Relaxed structures from a DFT study of these cases:
- the reaction Al(SCH3)2* + CH3SH(g) → Al(SCH3)3* + H* (on O) at a top Al atom (originally bonded to 3 O) on bare α-Al2O3(0001)
- the reaction Al(SCH3)3* + 3 H* (on O) → Al vacancy holding 3 H + Al(SCH3)3(g) at a top Al atom (originally bonded to 3 O) on bare α-Al2O3(0001)
- the reaction Al* + 3 CH3SH(g) → Al vacancy holding 3 H + Al(SCH3)3(g) at a top Al atom (originally bonded to 3 O) on bare α-Al2O3(0001)
- the etch reaction 1/2 Al2O3(s) + 3 CH3SH(g) → Al(SCH3)3(g) + 1.5 H2O(g) of bulk Al2O3 (R-3c)
- a top Al atom (originally bonded to 3 O) carrying 2 SCH3 (the surface has 2 H on its O atoms) on bare α-Al2O3(0001)
- a top Al atom (originally bonded to 3 O) carrying 3 SCH3 (the surface has 3 H on its O atoms) on bare α-Al2O3(0001)

They can include metastable forms and reference structures, such as a clean host or a free molecule. Learned potentials proposed many of the starting structures, and made any amorphous part.

A slab (Al56C3H12O84S3), relaxed in r2SCAN+rVV10 with the first 35 atoms held:
158
Lattice="12.5758 0 0 -6.2879 10.891 0 0 0 27.5" pbc="T T F"
Al 0.001 0 6
Al 8.085 1.556 6
Al 3.594 3.112 6
Al -0.897 4.668 6
Al 7.187 6.224 6
Al 2.696 7.78 6
Al -1.796 9.335 6
O 11.002 0.59 6.137
O 1.299 1.069 6.137
O 3.871 1.453 6.137
O 6.511 2.146 6.137
O 9.383 2.625 6.137
O -0.621 3.009 6.137
O 2.019 3.702 6.137
O 4.892 4.181 6.137
O 7.464 4.565 6.137
O -2.472 5.258 6.137
O 0.401 5.737 6.137
O 2.972 6.121 6.137
O 5.612 6.814 6.137
O -4.091 7.293 6.137
O -1.519 7.677 6.137
O 1.121 8.369 6.137
O 3.994 8.848 6.137
O 6.565 9.233 6.137
O -3.37 9.925 6.137
O -0.498 10.404 6.137
O 2.074 10.789 6.137
Al 5.391 1.038 7.002
Al 0.899 2.594 7.002
Al 8.984 4.149 7.002
Al 4.492 5.705 7.002
Al 0.001 7.261 7.002
Al -4.491 8.817 7.002
Al 3.594 10.373 7.002
Al 2.696 0.521 7.284
Al 10.78 2.074 7.279
Al 6.288 3.632 7.284
Al 1.8 5.186 7.282
Al -2.695 6.742 7.282
Al 5.389 8.297 7.283
Al 0.9 9.853 7.283
O 4.274 0.06 8.29
O 6.786 0.556 8.281
O 9.592 0.931 8.277
O -0.211 1.619 8.274
O 2.302 2.112 8.285
O 5.1 2.487 8.285
O 7.866 3.176 8.282
O 10.38 3.674 8.276
O 0.614 4.049 8.275
O 3.382 4.731 8.275
O 5.892 5.228 8.277
O 8.697 5.606 8.286
O -1.114 6.293 8.275
O 1.403 6.787 8.282
O 4.205 7.152 8.274
O 6.975 7.84 8.283
O -3.087 8.343 8.287
O -0.287 8.716 8.285
O 2.477 9.396 8.283
O 4.999 9.891 8.279
O -4.773 10.268 8.28
Al -0.899 4.676 9.148
Al 0.01 -0.001 9.161
Al 8.077 1.551 9.159
Al 3.593 3.119 9.181
Al 7.178 6.221 9.178
Al 2.703 7.773 9.18
Al -1.793 9.338 9.185
Al 5.384 1.041 9.589
Al 0.918 2.599 9.601
Al 8.971 4.165 9.608
Al 4.49 5.705 9.583
Al 0.011 7.268 9.581
Al -4.489 8.81 9.573
Al 3.584 10.347 9.6
O 11.186 0.484 10.432
O -0.63 3.223 10.431
O 3.809 8.725 10.448
O 8.382 0.122 10.486
O 1.081 0.979 10.491
O 3.874 1.657 10.492
O 6.689 2.035 10.473
O 9.193 2.517 10.45
O 2.215 3.6 10.45
O 4.71 4.091 10.482
O 7.463 4.789 10.466
O -2.281 5.133 10.478
O 0.216 5.647 10.463
O 2.984 6.321 10.483
O 5.783 6.696 10.482
O 8.31 7.194 10.486
O -1.501 7.886 10.48
O 1.294 8.261 10.487
O 6.593 9.433 10.482
O -3.219 9.806 10.509
O -0.684 10.32 10.497
Al 10.78 2.065 11.238
Al -2.673 6.729 11.447
Al 2.662 0.549 11.504
Al 6.291 3.64 11.451
Al 1.795 5.17 11.469
Al 5.38 8.302 11.47
Al 0.927 9.86 11.498
Al 8.111 1.548 11.744
Al -0.884 4.67 11.722
Al 12.541 0.025 11.752
Al 3.568 3.106 11.77
Al 7.195 6.185 11.766
Al 2.704 7.797 11.763
Al -1.796 9.339 11.774
O 7.729 3.107 12.543
O 0.613 4.211 12.55
O 5.129 9.797 12.545
O 6.984 0.467 12.638
O 2.417 2.023 12.619
O 5.116 2.693 12.619
O 10.531 3.499 12.621
H 9.636 3.911 12.627
O 3.187 4.633 12.636
O 6.069 5.099 12.638
O 8.755 5.736 12.574
O -1.291 6.175 12.624
O 1.579 6.669 12.621
O 4.219 7.364 12.633
O 6.799 7.729 12.62
O -2.922 8.21 12.624
Al -4.499 8.836 12.622
O -0.273 8.923 12.633
O 2.326 9.331 12.612
O -4.812 10.503 12.641
O -2.213 10.863 12.636
Al 5.389 1.03 12.74
O 9.663 1.151 12.657
O -0.484 1.593 12.67
Al 4.492 5.7 12.746
Al 0.005 7.26 12.751
Al 0.91 2.634 13.175
Al 3.613 10.318 13.172
H 7.596 3.184 13.498
H 8.906 5.898 13.509
Al 10.669 2.112 13.996
H 6.45 10.502 14.812
H -0.889 4.913 15.124
S 9.157 3.308 15.239
H 0.895 5.009 15.195
S 10.393 0.041 15.307
S 0.118 2.723 15.313
H 5.631 9.067 15.458
C 0.009 4.527 15.602
C 5.739 10.145 15.553
H 6.077 10.405 16.553
H -0.048 4.684 16.677
C 9.374 2.799 16.97
H 8.843 1.873 17.175
H 10.432 2.658 17.192
H 8.979 3.593 17.602

A slab (Al56C3H12O84S3), relaxed in r2SCAN+rVV10 with the first 35 atoms held:
158
Lattice="12.5758 0 0 -6.2879 10.891 0 0 0 27.5" pbc="T T F"
Al 0.001 0 6
Al 8.085 1.556 6
Al 3.594 3.112 6
Al -0.897 4.668 6
Al 7.187 6.224 6
Al 2.696 7.78 6
Al -1.796 9.335 6
O 11.002 0.59 6.137
O 1.299 1.069 6.137
O 3.871 1.453 6.137
O 6.511 2.146 6.137
O 9.383 2.625 6.137
O -0.621 3.009 6.137
O 2.019 3.702 6.137
O 4.892 4.181 6.137
O 7.464 4.565 6.137
O -2.472 5.258 6.137
O 0.401 5.737 6.137
O 2.972 6.121 6.137
O 5.612 6.814 6.137
O -4.091 7.293 6.137
O -1.519 7.677 6.137
O 1.121 8.369 6.137
O 3.994 8.848 6.137
O 6.565 9.233 6.137
O -3.37 9.925 6.137
O -0.498 10.404 6.137
O 2.074 10.789 6.137
Al 5.391 1.038 7.002
Al 0.899 2.594 7.002
Al 8.984 4.149 7.002
Al 4.492 5.705 7.002
Al 0.001 7.261 7.002
Al -4.491 8.817 7.002
Al 3.594 10.373 7.002
Al 2.697 0.521 7.284
Al 10.78 2.074 7.279
Al 6.288 3.632 7.285
Al 1.8 5.186 7.282
Al -2.695 6.742 7.282
Al 5.389 8.297 7.283
Al 0.9 9.853 7.283
O 4.273 0.06 8.291
O 6.786 0.557 8.282
O 9.592 0.93 8.277
O -0.212 1.619 8.274
O 2.302 2.113 8.285
O 5.1 2.487 8.286
O 7.866 3.176 8.284
O 10.38 3.674 8.276
O 0.613 4.049 8.276
O 3.382 4.731 8.275
O 5.892 5.228 8.276
O 8.698 5.606 8.287
O -1.115 6.293 8.276
O 1.403 6.787 8.281
O 4.205 7.152 8.274
O 6.975 7.84 8.282
O -3.086 8.343 8.288
O -0.287 8.716 8.285
O 2.477 9.396 8.283
O 5 9.891 8.28
O -4.773 10.268 8.28
Al -0.9 4.676 9.148
Al 0.01 0 9.161
Al 8.079 1.55 9.161
Al 3.593 3.12 9.182
Al 7.178 6.219 9.177
Al 2.703 7.773 9.178
Al -1.791 9.338 9.186
Al 5.384 1.043 9.589
Al 0.918 2.6 9.601
Al 8.97 4.162 9.612
Al 4.49 5.704 9.583
Al 0.011 7.269 9.58
Al -4.488 8.81 9.569
Al 3.584 10.347 9.6
O 11.186 0.483 10.433
O 9.202 2.512 10.449
O -0.631 3.224 10.434
O 3.807 8.725 10.447
O 8.382 0.122 10.489
O 1.081 0.979 10.488
O 3.872 1.657 10.493
O 6.688 2.034 10.479
O 2.213 3.601 10.45
O 4.709 4.091 10.482
O 7.462 4.793 10.464
O -2.283 5.13 10.483
O 0.214 5.648 10.464
O 2.983 6.321 10.481
O 5.782 6.697 10.478
O 8.311 7.198 10.487
O -1.5 7.885 10.481
O 1.292 8.262 10.486
O 6.596 9.431 10.482
O -3.223 9.804 10.514
O -0.685 10.32 10.498
Al 10.784 2.064 11.244
Al -2.673 6.729 11.447
Al 2.66 0.553 11.507
Al 6.288 3.641 11.464
Al 1.794 5.171 11.47
Al 5.38 8.3 11.467
Al 0.927 9.86 11.499
Al 12.542 0.026 11.749
Al 8.112 1.549 11.747
Al -0.884 4.669 11.722
Al 3.563 3.108 11.772
Al 7.192 6.185 11.762
Al 2.703 7.796 11.761
Al -1.797 9.341 11.777
O 7.714 3.098 12.527
O 5.131 9.795 12.536
O 6.983 0.464 12.641
O 2.41 2.026 12.621
O 5.105 2.697 12.622
O 10.544 3.502 12.648
O 0.612 4.215 12.553
O 3.184 4.636 12.635
O 6.066 5.105 12.638
O 8.752 5.733 12.578
O -1.29 6.174 12.627
O 1.578 6.67 12.618
O 4.218 7.367 12.632
O 6.799 7.729 12.615
O -2.922 8.208 12.623
Al -4.499 8.837 12.587
O -0.273 8.924 12.634
O 2.325 9.328 12.612
O -4.811 10.504 12.638
O -2.212 10.866 12.635
Al 5.389 1.036 12.728
O 9.656 1.144 12.675
O -0.486 1.589 12.665
H 9.654 3.922 12.662
Al 4.489 5.703 12.746
Al 0.006 7.262 12.742
Al 0.903 2.638 13.179
Al 3.617 10.304 13.173
H 7.824 3.325 13.469
H 8.886 5.947 13.505
Al 10.655 2.089 14.01
H -0.579 4.983 14.799
H 6.486 10.527 14.77
H 7.63 1.314 15.154
S 0.069 2.7 15.306
S 9.11 3.252 15.282
S 4.136 10.885 15.31
H 5.707 9.057 15.387
C 5.792 10.135 15.51
C -0.125 4.482 15.651
C 7.934 2.017 15.932
H 0.855 4.907 15.856
H 7.056 2.559 16.284
H -0.769 4.571 16.522
H 6.135 10.378 16.513
H 8.372 1.464 16.76

A slab (Al56C3H12O84S3), relaxed in r2SCAN+rVV10 with the first 35 atoms held:
158
Lattice="12.5758 0 0 -6.2879 10.891 0 0 0 27.5" pbc="T T F"
Al 0.001 0 6
Al 8.085 1.556 6
Al 3.594 3.112 6
Al -0.897 4.668 6
Al 7.187 6.224 6
Al 2.696 7.78 6
Al -1.796 9.335 6
O 11.002 0.59 6.137
O 1.299 1.069 6.137
O 3.871 1.453 6.137
O 6.511 2.146 6.137
O 9.383 2.625 6.137
O -0.621 3.009 6.137
O 2.019 3.702 6.137
O 4.892 4.181 6.137
O 7.464 4.565 6.137
O -2.472 5.258 6.137
O 0.401 5.737 6.137
O 2.972 6.121 6.137
O 5.612 6.814 6.137
O -4.091 7.293 6.137
O -1.519 7.677 6.137
O 1.121 8.369 6.137
O 3.994 8.848 6.137
O 6.565 9.233 6.137
O -3.37 9.925 6.137
O -0.498 10.404 6.137
O 2.074 10.789 6.137
Al 5.391 1.038 7.002
Al 0.899 2.594 7.002
Al 8.984 4.149 7.002
Al 4.492 5.705 7.002
Al 0.001 7.261 7.002
Al -4.491 8.817 7.002
Al 3.594 10.373 7.002
Al 2.696 0.521 7.284
Al 10.78 2.074 7.279
Al 6.288 3.633 7.285
Al 1.799 5.187 7.282
Al -2.696 6.742 7.282
Al 5.389 8.297 7.283
Al 0.9 9.852 7.284
O 4.275 0.06 8.292
O 6.786 0.557 8.282
O 9.592 0.931 8.278
O -0.21 1.618 8.274
O 2.304 2.112 8.287
O 5.1 2.487 8.286
O 7.865 3.175 8.283
O 10.379 3.673 8.276
O 0.615 4.048 8.273
O 3.381 4.731 8.274
O 5.892 5.228 8.276
O 8.696 5.604 8.285
O -1.115 6.293 8.275
O 1.402 6.788 8.28
O 4.205 7.153 8.274
O 6.974 7.841 8.282
O -3.088 8.342 8.287
O -0.288 8.719 8.287
O 2.477 9.397 8.283
O 4.999 9.891 8.279
O -4.772 10.268 8.28
Al -0.898 4.676 9.148
Al 8.079 1.55 9.16
Al 3.593 3.122 9.182
Al 7.177 6.221 9.178
Al 2.703 7.774 9.179
Al -1.796 9.336 9.186
Al -6.278 10.889 9.161
Al 5.383 1.041 9.582
Al 0.919 2.599 9.601
Al 8.971 4.165 9.608
Al 4.489 5.707 9.585
Al 0.011 7.268 9.583
Al -4.49 8.809 9.575
Al 3.586 10.347 9.6
O 11.186 0.483 10.432
O -0.628 3.223 10.426
O 8.382 0.122 10.488
O 1.082 0.979 10.491
O 3.88 1.654 10.5
O 6.685 2.032 10.482
O 9.189 2.516 10.454
O 2.214 3.599 10.453
O 4.709 4.09 10.477
O 7.462 4.786 10.466
O -2.281 5.132 10.474
O 0.216 5.646 10.461
O 2.982 6.322 10.48
O 5.784 6.695 10.48
O 8.31 7.191 10.484
O -1.502 7.889 10.479
O 1.295 8.265 10.483
O 3.81 8.728 10.451
O 6.591 9.434 10.481
O -3.217 9.806 10.506
O -0.683 10.327 10.507
Al 10.783 2.067 11.236
Al 6.288 3.644 11.45
Al -2.674 6.728 11.447
Al 2.661 0.545 11.505
Al 1.792 5.172 11.472
Al 5.383 8.302 11.472
Al 0.929 9.855 11.499
Al 8.116 1.547 11.747
Al -0.887 4.67 11.722
Al 12.544 0.028 11.752
Al 3.567 3.11 11.772
Al 7.195 6.184 11.766
Al 2.703 7.794 11.76
Al -1.799 9.333 11.777
O 6.985 0.466 12.642
O 2.418 2.023 12.622
O 5.117 2.698 12.618
O 7.731 3.105 12.555
O 10.532 3.49 12.606
H 9.642 3.91 12.628
O 0.606 4.214 12.557
O 3.187 4.637 12.632
O 6.066 5.1 12.637
O 8.755 5.732 12.57
O -1.294 6.175 12.618
O 1.577 6.671 12.617
O 4.218 7.367 12.63
O 6.797 7.726 12.617
O -2.926 8.209 12.624
Al -4.503 8.834 12.64
O -0.272 8.918 12.635
O 2.324 9.328 12.615
O 5.143 9.8 12.556
O -4.81 10.501 12.641
O -2.217 10.858 12.636
Al 5.385 1.03 12.666
O 9.665 1.144 12.664
O -0.488 1.597 12.663
Al 4.49 5.705 12.762
Al 0.002 7.253 12.768
Al 0.913 2.639 13.176
Al 3.621 10.302 13.169
H 7.56 3.191 13.501
H 8.918 5.87 13.507
Al 10.666 2.107 13.997
H 7.883 0.375 14.929
H 0.684 0.272 15.004
S 0.177 2.647 15.326
S 9.254 3.392 15.259
S 3.974 10.853 15.333
C 8.493 0.115 15.793
C 0.814 0.996 15.807
H 1.874 1.098 16.031
H 1.895 10.039 16.184
H 8.388 0.881 16.555
H 0.275 0.665 16.69
C 9.749 3.111 16.986
H 10.169 2.113 17.114
H -2.076 3.843 17.278
H 8.873 3.217 17.624

A slab (Al56C3H12O84S3), relaxed in r2SCAN+rVV10 with the first 35 atoms held:
158
Lattice="12.5758 0 0 -6.2879 10.891 0 0 0 27.5" pbc="T T F"
Al 0.001 0 6
Al 8.085 1.556 6
Al 3.594 3.112 6
Al -0.897 4.668 6
Al 7.187 6.224 6
Al 2.696 7.78 6
Al -1.796 9.335 6
O 11.002 0.59 6.137
O 1.299 1.069 6.137
O 3.871 1.453 6.137
O 6.511 2.146 6.137
O 9.383 2.625 6.137
O -0.621 3.009 6.137
O 2.019 3.702 6.137
O 4.892 4.181 6.137
O 7.464 4.565 6.137
O -2.472 5.258 6.137
O 0.401 5.737 6.137
O 2.972 6.121 6.137
O 5.612 6.814 6.137
O -4.091 7.293 6.137
O -1.519 7.677 6.137
O 1.121 8.369 6.137
O 3.994 8.848 6.137
O 6.565 9.233 6.137
O -3.37 9.925 6.137
O -0.498 10.404 6.137
O 2.074 10.789 6.137
Al 5.391 1.038 7.002
Al 0.899 2.594 7.002
Al 8.984 4.149 7.002
Al 4.492 5.705 7.002
Al 0.001 7.261 7.002
Al -4.491 8.817 7.002
Al 3.594 10.373 7.002
Al 2.697 0.517 7.278
Al 10.778 2.077 7.288
Al 6.294 3.632 7.281
Al 1.794 5.189 7.28
Al -2.694 6.738 7.283
Al 5.388 8.298 7.286
Al 0.9 9.855 7.287
O 4.273 0.058 8.285
O 6.794 0.561 8.289
O 9.597 0.926 8.284
O -0.214 1.617 8.287
O 2.294 2.114 8.265
O 5.105 2.484 8.263
O 7.867 3.177 8.282
O 10.378 3.673 8.275
O 0.609 4.048 8.282
O 3.375 4.736 8.266
O 5.888 5.229 8.274
O 8.695 5.611 8.283
O -1.111 6.287 8.275
O 1.404 6.784 8.283
O 4.199 7.158 8.287
O 6.977 7.846 8.277
O -3.084 8.344 8.281
O -0.28 8.709 8.276
O 2.483 9.393 8.29
O 5.007 9.891 8.3
O -4.779 10.268 8.286
Al 3.593 3.111 9.083
Al 0.012 0.01 9.191
Al 8.088 1.563 9.183
Al -0.911 4.668 9.169
Al 7.179 6.222 9.171
Al 2.692 7.773 9.188
Al -1.778 9.331 9.178
Al -4.485 8.81 9.542
Al 5.4 1.029 9.611
Al 0.88 2.604 9.607
Al 8.981 4.15 9.626
Al 4.494 5.718 9.607
Al 0.006 7.258 9.576
Al 3.593 10.365 9.586
O 3.856 1.668 10.438
O 2.203 3.609 10.446
O 4.713 4.065 10.435
O 5.797 6.716 10.448
O 8.376 0.102 10.494
O 11.19 0.469 10.488
O 1.129 0.992 10.487
O 6.666 2.055 10.486
O 9.188 2.513 10.466
O -0.645 3.227 10.451
O 7.468 4.798 10.465
O -2.287 5.149 10.468
O 0.213 5.652 10.481
O 2.974 6.303 10.493
O 8.307 7.222 10.49
O -1.495 7.877 10.475
O 1.29 8.241 10.501
O 3.811 8.747 10.497
O 6.632 9.422 10.538
O -3.225 9.795 10.5
O -0.685 10.286 10.456
Al 10.773 2.077 11.442
Al 6.292 3.664 11.446
Al -2.681 6.722 11.449
Al 2.716 0.533 11.472
Al 1.771 5.168 11.465
Al 5.38 8.265 11.511
Al 0.889 9.88 11.494
Al 3.601 3.119 11.555
Al 0.01 0.046 11.794
Al 8.082 1.592 11.775
Al -0.925 4.659 11.752
Al 7.152 6.197 11.751
Al 2.705 7.752 11.776
Al -1.786 9.344 11.769
Al -4.507 8.839 12.404
O 4.113 0.005 12.565
O 6.937 0.489 12.618
O 9.612 1.148 12.629
O -0.377 1.576 12.634
O 7.629 3.107 12.622
O 10.492 3.552 12.579
O 0.616 4.224 12.573
O 6.009 5.108 12.566
O 8.705 5.755 12.581
O -1.302 6.186 12.631
O 1.585 6.632 12.644
O 4.21 7.317 12.636
O 6.793 7.73 12.621
O -2.93 8.216 12.593
O -0.273 8.924 12.636
O 2.291 9.293 12.632
O 5.173 9.791 12.626
O -4.741 10.52 12.626
O 2.539 2.109 12.699
O 4.99 2.692 12.713
H 8.327 3.775 12.722
O 3.248 4.528 12.719
Al 0.006 7.256 12.693
Al 3.588 10.372 12.719
Al 0.885 2.626 13.141
Al 5.388 0.991 13.156
Al 4.525 5.718 13.167
H 10.583 3.28 13.493
H 8.861 6.055 13.478
Al 3.615 3.105 14.07
H 1.997 0.489 14.876
H 6.674 3.014 14.877
H 2.141 5.774 14.959
S 4.869 1.428 15.348
S 1.518 2.844 15.338
S 4.434 5.028 15.353
C 1.59 1.051 15.717
C 6.394 2.379 15.718
C 2.847 5.836 15.787
H 0.572 0.717 15.91
H 7.188 1.657 15.901
H 3.061 6.88 16.004
H 2.205 0.91 16.601
H 6.22 2.979 16.607
H 2.438 5.346 16.667

A slab (Al56C3H12O84S3), relaxed in r2SCAN+rVV10 with the first 35 atoms held:
158
Lattice="12.5758 0 0 -6.2879 10.891 0 0 0 27.5" pbc="T T F"
Al 0.001 0 6
Al 8.085 1.556 6
Al 3.594 3.112 6
Al -0.897 4.668 6
Al 7.187 6.224 6
Al 2.696 7.78 6
Al -1.796 9.335 6
O 11.002 0.59 6.137
O 1.299 1.069 6.137
O 3.871 1.453 6.137
O 6.511 2.146 6.137
O 9.383 2.625 6.137
O -0.621 3.009 6.137
O 2.019 3.702 6.137
O 4.892 4.181 6.137
O 7.464 4.565 6.137
O -2.472 5.258 6.137
O 0.401 5.737 6.137
O 2.972 6.121 6.137
O 5.612 6.814 6.137
O -4.091 7.293 6.137
O -1.519 7.677 6.137
O 1.121 8.369 6.137
O 3.994 8.848 6.137
O 6.565 9.233 6.137
O -3.37 9.925 6.137
O -0.498 10.404 6.137
O 2.074 10.789 6.137
Al 5.391 1.038 7.002
Al 0.899 2.594 7.002
Al 8.984 4.149 7.002
Al 4.492 5.705 7.002
Al 0.001 7.261 7.002
Al -4.491 8.817 7.002
Al 3.594 10.373 7.002
Al 2.697 0.521 7.282
Al 10.779 2.077 7.283
Al 6.29 3.631 7.285
Al 1.797 5.186 7.283
Al -2.695 6.738 7.284
Al 5.391 8.298 7.282
Al 0.9 9.855 7.278
O 4.271 0.062 8.28
O 6.79 0.563 8.276
O 9.599 0.929 8.272
O -0.21 1.617 8.274
O 2.297 2.121 8.276
O 5.105 2.493 8.283
O 7.865 3.183 8.279
O 10.388 3.674 8.284
O 0.609 4.043 8.275
O 3.374 4.725 8.289
O 5.889 5.229 8.283
O 8.696 5.607 8.292
O -1.116 6.291 8.28
O 1.404 6.782 8.278
O 4.208 7.155 8.278
O 6.973 7.84 8.288
O -3.092 8.339 8.28
O -0.286 8.711 8.276
O 2.486 9.395 8.276
O 5.002 9.886 8.286
O -4.78 10.271 8.289
Al 0 0.006 9.183
Al 8.089 1.569 9.153
Al 3.591 3.106 9.183
Al -0.898 4.672 9.177
Al 7.181 6.216 9.184
Al 2.705 7.773 9.159
Al -1.798 9.332 9.159
Al 5.385 1.06 9.602
Al 0.893 2.598 9.554
Al 8.984 4.155 9.631
Al 4.49 5.699 9.586
Al -0.002 7.243 9.597
Al -4.494 8.813 9.567
Al 3.612 10.367 9.595
O 8.362 0.105 10.437
O 11.201 0.473 10.441
O 3.866 1.677 10.447
O 9.198 2.509 10.443
O 1.305 8.273 10.441
O -0.679 10.295 10.44
O 1.114 1.007 10.5
O 6.701 2.014 10.491
O -0.605 3.202 10.486
O 2.156 3.579 10.508
O 4.705 4.086 10.489
O 7.466 4.789 10.486
O -2.279 5.15 10.479
O 0.207 5.626 10.451
O 2.981 6.33 10.472
O 5.77 6.701 10.493
O 8.31 7.216 10.503
O -1.49 7.907 10.489
O 3.785 8.752 10.494
O 6.591 9.43 10.504
O -3.207 9.8 10.485
Al 0.902 9.864 11.236
Al 10.755 2.046 11.42
Al 2.722 0.531 11.479
Al 6.306 3.617 11.501
Al 1.767 5.205 11.476
Al -2.653 6.741 11.463
Al 5.366 8.306 11.503
Al 8.11 1.556 11.736
Al 2.672 7.789 11.74
Al -1.773 9.343 11.748
Al 12.551 0.002 11.78
Al 3.625 3.102 11.773
Al -0.935 4.7 11.768
Al 7.18 6.194 11.768
O 9.618 1.093 12.549
Al 0.911 2.6 12.497
O -0.419 1.544 12.617
O 2.493 2.002 12.623
O 5.143 2.66 12.614
O 7.694 3.056 12.629
O 10.493 3.545 12.579
O 0.588 4.263 12.626
O 3.182 4.638 12.617
O 6.056 5.108 12.639
O 8.734 5.776 12.583
O -1.283 6.228 12.636
O 1.534 6.696 12.556
O 4.176 7.375 12.647
O 6.784 7.734 12.627
O -2.894 8.237 12.635
Al -4.492 8.821 12.563
O 5.132 9.788 12.619
O -4.765 10.487 12.61
O -2.148 10.88 12.552
O 6.963 0.394 12.673
H 8.441 3.67 12.708
Al 4.481 5.709 12.725
O -0.213 8.944 12.681
O 2.248 9.346 12.68
Al 5.343 1.054 13.161
Al 0.015 7.21 13.165
Al 3.635 10.41 13.161
H -1.871 3.243 13.464
H 8.911 5.967 13.504
Al 0.902 9.863 13.946
H 8.607 1.924 14.746
H 2.822 7.358 14.816
H -2.203 9.411 14.805
S 5.665 0.304 15.302
S 0.496 7.867 15.308
S 2.824 10.499 15.306
C 8.968 1.401 15.629
H 1.993 6.007 15.619
C 2.123 7.087 15.604
C -2.104 10.161 15.587
H -2.981 10.803 15.579
H 9.952 1.773 15.91
H 8.276 1.53 16.458
H 2.484 7.44 16.568
H -1.988 9.685 16.558
